Computed values

Compound & Theory & Remark & Result \\
\hline
amorphous Ti22Zr16Ta11Te51 oxide & r2SCAN with HSE06's shift & a learned potential made the glass & calculated Tauc band gap 3.69 eV; n at 633 nm 2.191 \\
melt-quenched amorphous Sb$_{49}$Se$_{42}$As$_9$ & r2SCAN+rVV10 & a learned potential made the glass & mass density ρ$_m$ 5.390 g/cm3; Young's modulus E 21.4 GPa; average coordination number Z 2.70; mean nearest-neighbour bond distance 2.696 angstrom; ΔE$_f$ -0.0764 eV/atom \\
amorphous Y82Zr11Mg7 oxynitride with 28% N & r2SCAN+rVV10 & a learned potential made the glass & mass density ρ$_m$ 5.082 g/cm3; Young's modulus E 118 GPa; mean cationic coordination number ⟨CN⟩ 5.72; mean nearest-neighbour bond distance 2.278 angstrom; ΔE$_f$ -3.09 eV/atom \\
amorphous C60H40 at 1.737 g/cm³ & r2SCAN+rVV10 & a learned potential made the glass & Young's modulus E 101 GPa; average coordination number Z 3.27; mean nearest-neighbour bond distance 1.448 angstrom; ΔE$_f$ 0.161 eV/atom; mean normal stress (positive in compression) 4.8 GPa \\